HSE06 gives CsAg2PaTe4 [C2/m] a calculated band-gap energy of 1.28 eV.
r2SCAN predicts that As6Ru7Sc4 [Im-3m] (remark: the magnetic order is undecided) has a net magnetization of 0.04 Bohr magnetons per atom.
HSE06 predicts that ZnHPTeO6 [P21] has a calculated band-gap energy of 4.91 eV.
HSE06 predicts that Be3Li4Sb4Zn [I-42m] has a calculated direct band gap of 1.50 eV and a calculated electronic band gap Eg with SOC included of 1.13 eV.
r2SCAN+U gives O4TiV [C2/m] an OH adsorption free energy of 0.54 eV, an overpotential for water oxidation to O₂ of 1.00 V, a reaction free energy of the OH* → O* step of 1.25 eV and a distance of the descriptor ΔG(*O) − ΔG(*OH) from 1.6 eV of 0.35 eV.
r2SCAN gives the (0001) surface of HfTiRu4Ge2 [R-3m] (remark: may be polar) a surface formation energy of 2.72 J/m^2.
DD-r2SCANH with spin-orbit coupling gives K2PdTe2 [Immm] a calculated band-gap energy of 1.07 eV.
HSE06 gives paraelectric SbSI [Pnma] a calculated direct band gap of 2.39 eV and a calculated electronic band gap Eg with SOC included of 2.03 eV. In the lab, SbSI (Pnma) shows a smallest direct gap of 1.88 eV (paraelectric, along c, 298 K, E parallel to c, absorption edge) and an optical gap of 1.95 eV (paraelectric, 300 K, optical absorption edge).
r2SCAN+rVV10 predicts that a (110)-oriented surface of Ac2IrN3 [Immm] has a surface formation energy of 1.36 J/m^2.
r2SCAN predicts that TlSr2MnMoReO12 [C2/c] has a largest local moment of 0.76 μB, a magnetization of 0.00 T and an E(lowest non-FM order) − E(FM) of -4 meV per magnetic atom.
HSE06 gives Dy15O24Sb [R3] (remark: 4f levels left out) a calculated direct band gap of 4.02 eV and a calculated electronic band gap Eg with SOC included of 3.93 eV.
the study of adsorption in HSE06 (starting from r2SCAN's structures) gives the (0001) surface of Ni3In2Ge [P6/mmm] a HSE06 adsorption energy of H of -0.79 eV, a HSE06 adsorption energy of S of -1.31 eV and a HSE06 adsorption energy difference ΔE_H* − ΔE_S* of 0.52 eV.